GGA-PBEsol predicts that Ca2Au4Zn3Ga (P-4m2) has an atomic volume of 20 Å³/atom.